[TASK] F interstitial near the amorphous Al2O3/amorphous InGaZnO4 interface, 6.3 Å into amorphous InGaZnO4 from interface 2, bonded to 2 In at charge +1 and to 2 In + 1 Zn at charge -1 (remark: one site in one model; shallow levels aren't counted; includes a wider rearrangement of the stack; the defect moves or rebonds away from this site; its depth differs with its charge): equilibrium charge state for EF = E_VBM of a-InGaZnO4 = 1 e, thermodynamically stable charge state for EF at the a-InGaZnO4 CBM = -1 e
[HISS] interstitial oxygen near the interface between amorphous SiO2 and amorphous InGaZnO4 in model 2, 5.2 Å inside a-InGaZnO4 from interface 2, coordinated by 1 O (q = +2) or by 1 Si and 2 Zn (q = -2) (remark: one site in one model; shallow levels aren't counted; the defect moves or rebonds away from this site; its depth differs with its charge): equilibrium charge state for EF = E_VBM of a-InGaZnO4 = 2 e, thermodynamically stable charge state for EF at the a-InGaZnO4 CBM = -2 e
[HSE06] Mg on Ga's site near the interface of amorphous HfO2 on amorphous InGaZnO4, 3.1 Å into the amorphous InGaZnO4 from interface 1 (remark: one site in one model; shallow levels aren't counted; includes a wider rearrangement of the stack): equilibrium charge state for EF = E_VBM of a-InGaZnO4 = 1 e, thermodynamically stable charge state for EF at the a-InGaZnO4 CBM = -1 e